amorphous In-Ga-Zn oxide (In:Ga:Zn = 3:1:1), Ga atom (with a share of the trapped electrons; neighbours O at 1.91, 1.93, 2.06 and 2.23 Å; nearest metal In at 2.68 Å; 1.56 Å from the defect) at an O vacancy (charge 0; the missing O was bonded to 1 In and 2 Ga; nearest metals Ga at 1.6 Å, In at 1.7 Å, Ga at 2.4 Å, Zn at 2.6 Å and In at 3.4 Å); DFT (r2SCAN) (remark: a learned potential made the glass); change in atomic-sphere s occupancy Δn$_s$ (same atom, with the defect minus without) 0.08
an O vacancy with added NH near the interface of amorphous Al2O3 on amorphous InGaZn4O7, 0.2 Å into the amorphous Al2O3 from interface 1; TASK (remark: one site in one model; shallow levels aren't counted; the passivant doesn't stay bonded at the defect); stable defect charge at E$_F$ − E$_V$ = 0, with E$_V$ that of a-InGaZn$_4$O$_7$ 1 e; stable defect charge for the Fermi level at the bottom of the conduction band of amorphous InGaZn$_4$O$_7$ 0.00 e
the reaction CH3CH2CH2CH3* → CH3CH2CH2CH2* + H* on Si-terminated C49-TiSi2(021) (axes a < c < b); r²SCAN+rVV10//rev-vdW-DF2 (remark: not checked against measurements); energy change of the surface reaction, each species adsorbed on its own -0.69 eV
Sc-doped polar orthorhombic ZrO$_2$ (Pca2₁) with Sc on 6.25% of cation sites and charge-compensating vacancies on 1.56% of O sites, (111) film at -2% biaxial strain, one quasi-random Zr30Sc2O63 cell, uniform polarization reversal with oxygen crossing the cation planes, through Pbcm; r²SCAN+rVV10; average volume per cation in the transition-state structure 32.59 Å^3; theoretical electronic band gap (at the transition state) 3.56 eV
clean TiN(100) surface, tricarbonyl(trimethylenemethane)ruthenium adsorbed on a full inhibitor layer of trichloro(propyl)silane (bound by Si(nPr)Cl3 → SiC3H7Cl2* + Cl*; 1.7 per nm²), 1.78 nm² cell; transition-state theory on r²SCAN+rVV10 (remark: not checked against measurements; with estimated vibrations); k$_B$ T² d ln k$_{des}$/dT for molecular desorption at 250 °C 1.16 eV; log10 A (s⁻¹), molecular desorption, 250 °C 19.3; log10 of the rate constant for non-dissociative desorption in s⁻¹ at 150 °C 5.5; log10 of the rate constant for non-dissociative desorption in s⁻¹ at 250 °C 8.2; log10 of the rate constant for non-dissociative desorption in s⁻¹ at 350 °C 10.0
pair of neutral C and Ga atoms in vacuum, lowest electronic state found, the interaction energy over the bare nuclei's repulsion; scalar-relativistic r²SCAN (remark: not checked against measurements); Coulomb screening factor for atoms 0.4 Å apart 0.114; Coulomb screening factor for atoms 0.45 Å apart 0.0912; Coulomb screening factor for atoms 0.5 Å apart 0.0725; Coulomb screening factor for atoms 0.6 Å apart 0.0470; Coulomb screening factor for atoms 0.7 Å apart 0.0317; Coulomb screening factor for atoms 0.8 Å apart 0.0220
Al(CH$_3$)$_3$* dissociation to Al(CH$_3$)$_2$* and CH$_3$* on Al–Sc-terminated Al$_3$Sc(111) with an adlayer of 16.4 Al atoms nm⁻², 1.16 nm² cell; r²SCAN+rVV10//rev-vdW-DF2 (remark: this method puts whole depositions too far uphill; the surface itself rearranges; an adsorbed state may be short-lived; the layer rearranges into a lower form than its reference); energy change of the surface reaction, each species adsorbed on its own -0.05 eV
H$_2$O* → OH* + H* on Mo(110); harmonic transition-state theory on rev-vdW-DF2 (remark: this method missed its lab check on barriers); log10 k$_f$(200 °C) in s⁻¹ 9.9; log10 k$_f$(300 °C) in s⁻¹ 10.3; log10 k$_f$(400 °C) in s⁻¹ 10.5; log10 of the backward rate constant in site⁻¹ s⁻¹ at 300 °C and unit coverages -1.9; log10 of the reactive sticking coefficient at 300 °C -0.1
initially bare AlN(10-10), after adsorbing 4.3 HCl per nm², reaction HCl(g) → HCl(surface, split or whole), 0.93 nm² cell; rev-vdW-DF2//r²SCAN+rVV10 (remark: not checked against measurements); integral reaction energy at this coverage, averaged from zero coverage -3.32 eV; average reaction energy from 3.2 per nm² to this coverage -3.40 eV
bare Mo(110) vs. amorphous Si$_3$N$_4$, NH$_2$ and NH densities 4.3 and 4.3 nm⁻², initial uptake of MoO2Cl2 after the inhibitor methanesulfonic acid (100 Pa; a full layer wherever it stays), precursor at 10 Pa; transition-state theory on r²SCAN+rVV10 (no better than guessing on published processes) (remark: this method missed its lab check on sticking probabilities; first steps on ideal surfaces, not a film's selectivity; one patch of a glass that a learned potential made; the limits are for a further step that takes 1 s or no time; the slab has a lower form; this approach missed its lab check on selectivity; uptake on Mo(110) is rough; uptake on Si3N4 may be too high); lower limit of log_10[R$_{uptake}$(Mo(110))/R$_{uptake}$(Si$_3$N$_4$)] at 250 °C 3.8; lower limit of log_10[R$_{uptake}$(Mo(110))/R$_{uptake}$(Si$_3$N$_4$)] at 400 °C 0.3; lower limit of log_10[R$_{uptake}$(Mo(110))/R$_{uptake}$(Si$_3$N$_4$)] at 550 °C -2.2; maximum log10 ratio of uptake rates, Mo(110) over Si$_3$N$_4$, at 250 °C (upper bound) 4.9; maximum log10 ratio of uptake rates, Mo(110) over Si$_3$N$_4$, at 400 °C (upper bound) 3.9; maximum log10 ratio of uptake rates, Mo(110) over Si$_3$N$_4$, at 550 °C (upper bound) 3.3
Ti$_2$CN (space group I4$_1$/amd), migration of the $\mathrm{Ru_{Ti}}$–$\mathrm{V_{Ti}}$ pair, an ordered alloy; DFT (r2SCAN) (remark: not checked against measurements; activation energies built on it missed their lab check); 3D migration barrier 4.11 eV; peak energy of the highest impurity–vacancy exchange step, measured from the most strongly bound impurity–vacancy pair 4.09 eV
surface of amorphous InGaZnO$_4$, initially clean, on which O atoms at an areal density of 1.7 nm⁻² have each been replaced with 2 Br, 1.16 nm² cell; r²SCAN+rVV10 (remark: one patch of a glass that a learned potential made); E$_{vac}$(modified) − E$_{vac}$(unmodified), each relative to the potential deep in the slab 0.26 eV
magnesium- and hafnium-codoped wurtzite AlN, with 8.33% and 8.33% of cation sites occupied, respectively, (0001) film at 0% biaxial strain, one quasi-random Al40Mg4Hf4N48 cell; r²SCAN+rVV10; mass per unit volume 4.073 g cm⁻³; effective polar phonon frequency perpendicular to c 644 cm⁻¹; effective polar phonon frequency parallel to c 551 cm⁻¹
thiophene adsorbed on 4H-SiC(0001), with one OH on each top Si atom, coverage 1.02 per nm², intact; HSE06-D3//r²SCAN+rVV10 (remark: not checked against measurements; an idealized termination); adsorption energy (negative if bound) -0.44 eV
wurtzite AlN with La on 16.7% of the cation sites, with the dopants filling whole columns along c, stress-free, Al40La8N48 cell, single domain; r²SCAN+rVV10 (remark: this method missed its lab check); d$_{33}$ 3.5 pm/V; d$_{31}$ -1.9 pm/V; d$_{15}$ -6.6 pm/V; d33,f (clamped film, along c) 2.46 pm/V
OsHfP (space group P$\bar{6}$2m), r2SCAN structure; PBEsol + Boltzmann transport with a constant relaxation time (remark: the same calculation in r2SCAN missed its lab check on Hall coefficients for a constant mean free path; a component's sign depends on the scattering that is assumed; so anisotropic that a polycrystal's value can lie far from the mean); weak-field ordinary Hall coefficient at 295 K with the magnetic field along the a axis -0.914 ×10⁻¹⁰ m³/C; 295 K low-field ordinary Hall coefficient (B along c, electrons negative, holes positive) 15.9 ×10⁻¹⁰ m³/C; ordinary Hall coefficient R$_0$ in the weak-field limit at 295 K, averaged over directions (negative for electron-like carriers) 4.69 ×10⁻¹⁰ m³/C
beta-silicon nitride, substitutional Mn on the Si site (MnSi), net spin 2 μB at charge +1 and 3 μB at charge 0; DFT (r2SCAN) (remark: from an extrapolated curve; such barriers missed their lab check, and real ones can be far lower); classical hole trapping barrier from configuration-coordinate potential energy curves, defect charge 0 before capture 0.01 eV; E$_b$ (Marcus), hole capture, q = 0 0.02 eV
β-gallia, substitutional Cr on the Ga site (CrGa), on the Ga site with 4 O neighbours at a mean 1.84 Å, net spin 1 μB at charge +2 and 2 μB at charge +1, in a metastable form at charge +1; DD-r²SCAN (remark: such values missed their lab check); lattice relaxation energy in charge state +2, starting from the relaxed structure of charge state +1 1.20 eV; Huang–Rhys factor on the q = +2 potential energy surface, starting from the q = +1 structure 23; 1D effective phonon energy ħΩ, charge +2, +2/+1 CCD 47 meV; lattice relaxation energy in charge state +1, starting from the relaxed structure of charge state +2 1.30 eV; Huang–Rhys factor on the q = +1 potential energy surface, starting from the q = +2 structure 25; 1D effective phonon energy ħΩ, charge +1, +2/+1 CCD 48 meV
Ti$_5$P$_3$ (space group Pnma); rev-vdW-DF2 (remark: not checked against measurements); formation free energy at 200 °C with harmonic phonons, referenced to solid Ti and black phosphorus -1.146 eV/atom; formation free energy at 300 °C with harmonic phonons, referenced to solid Ti and black phosphorus -1.141 eV/atom; formation free energy at 400 °C with harmonic phonons, referenced to solid Ti and black phosphorus -1.136 eV/atom
an antiparallel bilayer of SnSe2 sliding from AbC AcB to AbC BaC stacking, at +2% biaxial strain, sites lettered from the bottom, anions in capitals; r²SCAN+rVV10 (remark: not checked against measurements); shear domain wall energy (Frenkel-Kontorova model) 0.758 eV/nm; Frenkel-Kontorova tensile soliton energy 1.219 eV/nm; tensile domain wall thickness in the FK model 5.18 nm
Ba-doped polar orthorhombic HfO$_2$ (Pca2₁) with Ba on 9.38% of cation sites and charge-compensating vacancies on 4.69% of O sites, stress-free, one quasi-random Hf29Ba3O61 cell, single domain, axis 1 the long one and 3 along the polarization as counted from fluorite; hybrid DFT (HSE06) (remark: not checked against measurements; a more distorted form of the stress-free polar phase is lower); d$_{33}$ -4.4 pm/V; d$_{31}$ -7.4 pm/V; d$_{32}$ -3.4 pm/V; d$_{15}$ -7.4 pm/V; d$_{24}$ 2.4 pm/V; d33,f (clamped film, along c) -6.91 pm/V
gas-phase dissociation MoCl4(OtBu) → MoCl4 + OtBu; B2GP-PLYP-D3(BJ)//ωB97X-D3(BJ) (remark: not checked against measurements); dissociation energy at 0 K 2.83 eV
pair of neutral Fe and Bi atoms in vacuum, lowest electronic state found, head-on collision, by centre-of-mass energy; scalar-relativistic PBE0 (remark: not checked against measurements; lacks spin-orbit coupling, which matters here); classical turning point at 1 eV 2.005 Å; classical turning point at 3 eV 1.886 Å; classical turning point at 10 eV 1.680 Å; classical turning point at 30 eV 1.441 Å; classical turning point at 100 eV 1.157 Å; classical turning point at 300 eV 0.904 Å
zinc-blende aluminium phosphide (space group F$\bar{4}$3m), substitutional C on the P site (CP), charge -1, no free-carrier scattering; HSE06 (partly with r²SCAN force constants) + T-matrix and Boltzmann transport (remark: the same calculation in r2SCAN missed its lab check on dopants that give free carriers; the defect's scattering is probably a little low); phonon thermal conductivity at 300 K and a defect density of 1 × 10¹⁷ cm⁻³ 105 W/m·K; lattice thermal conductivity at 300 K for a defect concentration of 1 × 10¹⁸ cm⁻³ 105 W/m·K; lattice thermal conductivity at 300 K for a defect concentration of 1 × 10¹⁹ cm⁻³ 98.4 W/m·K; κ$_L$ at 300 K with 1 × 10²⁰ defects/cm³ 71.6 W/m·K; lattice thermal conductivity at 300 K for a defect concentration of 1 × 10²¹ cm⁻³ 34.7 W/m·K
freestanding (011)-oriented ZrO$_2$ thin film 8 cation layers thick, cut from the ferroelectric orthorhombic Pca2_1 phase, polar axis c, with 2 × (OH⁻ added on the positive face and H⁺ added on the negative face) per 38 Å² cell; r²SCAN+rVV10 (remark: not checked against measurements); bulk-referenced out-of-plane strain between cation planes 1 and 2 (labeled from the face with positive bound polarization charge) -14.7 %; bulk-referenced out-of-plane strain between cation planes 2 and 3 (labeled from the face with positive bound polarization charge) 2.8 %; bulk-referenced out-of-plane strain between cation planes 3 and 4 (labeled from the face with positive bound polarization charge) -4.8 %; bulk-referenced out-of-plane strain between cation planes 4 and 5 (labeled from the face with positive bound polarization charge) -3.5 %; bulk-referenced out-of-plane strain between cation planes 5 and 6 (labeled from the face with positive bound polarization charge) -3.7 %; bulk-referenced out-of-plane strain between cation planes 6 and 7 (labeled from the face with positive bound polarization charge) 0.9 %
InPtCa (space group Pnma), r2SCAN structure, axes b < a < c; r²SCAN + Boltzmann transport with a constant relaxation time (remark: this method missed its lab check on Hall coefficients for a constant mean free path; so anisotropic that a polycrystal's value can lie far from the mean); weak-field ordinary Hall coefficient at 295 K with the magnetic field along the a axis 5.15 ×10⁻¹⁰ m³/C; ordinary low-field Hall coefficient R$_H$ for B ∥ b at 295 K (negative for electrons) 0.022 ×10⁻¹⁰ m³/C; 295 K low-field ordinary Hall coefficient (B along c, electrons negative, holes positive) 2.11 ×10⁻¹⁰ m³/C; ordinary Hall coefficient R$_0$ in the weak-field limit at 295 K, averaged over directions (negative for electron-like carriers) 2.43 ×10⁻¹⁰ m³/C
the aqueous cleavage of the Si-Ge bond of SiH(GeH3)F-GeH3 (a cluster model of SiGe) by F⁻, 3 further explicit waters, etchant at 1 mol/L, associative path; PBE0-D3(BJ)/SMD//B3LYP-D4 (remark: this method missed its lab check; the change with temperature is unreliable; ωB97M-V's barriers for Ge and SiGe are far above those from measured etch rates); log10(k$_{Eyring}$/s⁻¹) per bond at 80 °C with 1 mol/L etchant 3.8
hydroxylated (101) face of α-cristobalite SiO$_2$ with 4.9 OH nm⁻² present as single silanols, band of the Si-O stretch of OH bonded to Si (mixed with the motion of the slab's own bonds; bend of OH bonded to Si; 3 modes per cell) at the reacting site after the step Hf-O-H* + HfCl4 → Hf-O-HfCl3* + HCl (earlier: HfCl4 binds at O-H and loses Cl as HCl, then H2O replaces the grafted group's Cl with OH, releasing HCl (three times)), 1.6 nm² cell; r²SCAN+rVV10 (remark: the product may have lower forms); average length of the bonds undergoing the stretching vibration 1.619 Å; Cartesian interatomic force constant along the bond 28.1 eV/Å²; proportion of the band due to the named motion 44 %
La-substituted Pbca Hf$_{0.5}$Zr$_{0.5}$O$_2$ (antipolar orthorhombic), La/(all cations) = 6.25%, compensating O vacancy site fraction = 1.56%, clamped to the polar phase's (111) plane at +1% biaxial strain, in its own lowest orientation, one quasi-random Hf15Zr15La2O63 cell; r²SCAN+rVV10 (remark: not checked against measurements); shortest axis of the pseudocubic unit cell 5.065 Å; intermediate pseudocubic lattice parameter 5.123 Å; longest pseudocubic lattice parameter 5.290 Å
gas-phase dissociation CuCl(PMe3)⁺ → CuCl⁺ + PMe3; ωB97M-V//ωB97X-D3(BJ) (remark: not checked against measurements; the double hybrid and the other functionals disagree); fragmentation energy at 0 K 3.72 eV
elementary step MoCl$_5$(ads) + Si(ads) → MoCl$_4$(ads) + SiCl(ads) on tetragonal MoSi$_2$(112) with Si termination; rev-vdW-DF2 (remark: this method puts whole depositions too far uphill; the surface itself rearranges); energy change of the surface reaction, each species adsorbed on its own 0.08 eV
Janus 2H WSSe monolayer (no substrate) with substitutional C_Se; hybrid DFT (HSE06) (remark: such sites, shapes and spins missed their lab check); total spin magnetisation (q = -2) 0.0 Bohr magnetons; shortest C–W bond length, charge state -2 2.02 Å; net Bader charge of C in the -2 charge state -1.21 e